Computed values

At the r²SCAN level, Cr3B2 (space group P4/mbm) shows a lattice constant a of 5.537 Å and a lattice constant c of 2.868 Å.
According to r²SCAN, a Cu substitutional on Co in Li2CoGeS4 (space group Pc) (1 out of 4) has a lattice constant a of 6.232 Å, a lattice constant b of 6.463 Å, a lattice constant c of 10.01 Å, a mean distance from the doped site to its 4 nearest neighbours of 2.282 Å and a change in volume per atom of -0.238 %.
At the r2SCAN+rVV10 level, a Sn substitutional on Hf in HfTe3 (space group P21/m) (8.33% Sn-doped) shows a lattice constant a of 5.919 Å, a lattice constant b of 3.909 Å, a lattice constant c of 10.22 Å, a mean distance from the doped site to its 8 nearest neighbours of 3.158 Å and a change in volume per atom of 0.923 %.
Experimentally, AuIn2 (Fm-3m) has a = 6.51 Å (CaF2 type). According to GGA-PBEsol, fluorite-type AuIn2 has a lattice constant a of 6.538 Å.